Simulation summary

the fcc Rh(111) / 2 atomic planes of hcp Ti(0001) / fcc Rh(111) junction, listed from the bottom up, matched at 16:13:16 surface cells, strained by up to 1%, each crystal's close-packed rows turned from the last one's by 14° then 14°, the two leads twinned | DFT-r2SCAN (remark: this method missed its lab check; an idealized interface; a lower structure may exist) | interfacial adhesion energy between the Ti and the upper Rh 5.36 J m-2
the coherent interface of W(001) with TiN(001), matched at 1:1 surface cells, rotated by 0°, TiN strained by 5.9% and 5.9% | DFT-r2SCAN (remark: this method missed its lab check; an idealized interface; the partner is strained, as a thick film wouldn't be; a lower structure may exist) | work of adhesion 5.52 J m-2